Computed values

1. Mg₂ZnIn₂Se₆ (space group No. 1): DFT-PBEsol aggregate shear-wave velocity VS 1.840 km/s, θD from elastic constants 204.8 K, directionally averaged hole effective mass (harmonic mean) 0.378 mₑ
2. Sr₄Li₃AgAs₄ (space group No. 44): DFT-r2SCAN aggregate shear-wave velocity VS 2.826 km/s, θD from elastic constants 321.5 K
3. ordered ZnSnSb₁.₅P₀.₅ (space group No. 5): DFT-PBEsol aggregate shear-wave velocity VS 2.192 km/s, θD from elastic constants 238.0 K
4. Rb₃K₃TeS₂Se₃ (space group No. 146): PET-OMat-S (machine-learned potential) aggregate shear-wave velocity VS 1.464 km/s, θD from elastic constants 144.4 K